InAs, substitutional Pt on the In site, 1 out of 16; DFT (r2SCAN); ΔE_sub: 1.83 eV
2H-Au(11-20) surface, film 8.5 angstroms in thickness; DFT (r2SCAN) (remark: doubtful); surface energy σ: 0.95 J/m2; vs experiment: Au (Fm-3m): mean surface energy 1.4 J/m² (solid-vapor)